DFT results

We ran r2SCAN+rVV10 on monoclinic BiTlRb2 (P2_1/m, #11) (remark: without LO-TO splitting) and found that its highest optical phonon frequency at Γ is 102 cm-1.
When orthorhombic Co2TaScSb2 (Pmn2_1, #31) is calculated with r²SCAN (remark: without LO-TO splitting), the highest optical phonon frequency at Γ is 290 cm-1.